alpha-Sr2VO4 in I4/mmm, Lu substituting for Sr, 1 in 10 / r2SCAN-L / density of states within about 0.4 eV of the Fermi energy 0.250 states/eV per atom / spin polarization near E$_F$ 90.46 % / net spin magnetic moment per cell 5.968 μ_B / maximum site-projected spin moment 1.305 μ_B
La$_2$Pt$_3$AgGe$_4$ in P$\bar{4}$m2, neutral Ge-on-Pt antisite (GePt) (5-fold site), 30-atom simulation cell / hybrid DFT (HSE06) / density of states within about 0.4 eV of the Fermi energy 0.328 states/eV per atom
Sc$_4$ZnN$_3$ in P6$_3$/mmc / r2SCAN+D3(BJ)-ATM / density of states within about 0.4 eV of the Fermi energy 0.359 states/eV per atom
Ca$_5$Pb$_3$ in P6$_3$/mcm, In replacing Pb (InPb), on 1 of 12 sublattice sites / BEEF-vdW / density of states within about 0.4 eV of the Fermi energy 0.663 states/eV per atom
Ta$_2$Mo$_2$Se$_5$Te$_3$ in P3m1, neutral vacancy on the Se sublattice (VSe) (site 2 of 5), 36-atom simulation cell / rVV10 / density of states within about 0.4 eV of the Fermi energy 0.449 states/eV per atom / spin polarization near E$_F$ -4.16 % / net spin magnetic moment per cell 1.657 μ_B / maximum site-projected spin moment 0.273 μ_B
ScVF$_6$ in Fm$\bar{3}$m, neutral vacancy on the Sc sublattice (v$_{\mathrm{Sc}}$), 32-atom simulation cell / DFT (r2SCAN) (remark: doubtful: the run may have ended in a false, metastable or unconverged electronic or spin state) / density of states within about 0.4 eV of the Fermi energy 0.192 states/eV per atom / spin polarization near E$_F$ 99.97 %
Rh$_6$SnSb in Fm$\bar{3}$m / vdW-DF2 / density of states within about 0.4 eV of the Fermi energy 0.959 states/eV per atom
ZrRuRhGa in F$\bar{4}$3m, W replacing Zr (WZr), on 1 of 8 sublattice sites / HSE12 / density of states within about 0.4 eV of the Fermi energy 0.271 states/eV per atom
TaMoS$_3$Se in P$\bar{3}$m1, neutral vacancy on the Mo sublattice (VMo), 36-atom simulation cell / BEEF-vdW / density of states within about 0.4 eV of the Fermi energy 0.388 states/eV per atom
La$_2$ScTe$_2$S$_2$ in I4/mmm, neutral Te-on-S antisite (TeS), 35-atom simulation cell / r2SCAN+SOC / density of states within about 0.4 eV of the Fermi energy 0.704 states/eV per atom
TiRhPdGa in I$\bar{4}$m2 / hybrid DFT (HSE06) / density of states within about 0.4 eV of the Fermi energy 0.211 states/eV per atom
HfZrNi$_{12}$Sb$_2$ in I4/mmm / WC / density of states within about 0.4 eV of the Fermi energy 0.553 states/eV per atom
LaIr$_2$Al$_3$ in Cmcm, neutral Ir-on-Al antisite (IrAl) (9-fold site), 24-atom simulation cell / DFT (PBEsol) / density of states within about 0.4 eV of the Fermi energy 0.531 states/eV per atom
MgTiFe4 in F-43m, Ag substituting for Mg, 1 in 4 / r2SCAN+rVV10 (remark: doubtful) / density of states within about 0.4 eV of the Fermi energy 0.699 states/eV per atom / spin polarization near E$_F$ -50.20 % / net spin magnetic moment per cell 31.71 μ_B / maximum site-projected spin moment 2.604 μ_B
TiTaAl$_4$ in I$\bar{4}$m2, Cd replacing Al (CdAl) (next to 8 Al and 4 Ti), on 1 of 16 sublattice sites / hybrid DFT (HSE06) / density of states within about 0.4 eV of the Fermi energy 0.380 states/eV per atom
Co3ZnC in Pm-3m, Cd substituting for Zn, 25% Cd / WC / density of states within about 0.4 eV of the Fermi energy 0.990 states/eV per atom / spin polarization near E$_F$ -26.55 % / net spin magnetic moment per cell 4.117 μ_B / maximum site-projected spin moment 0.376 μ_B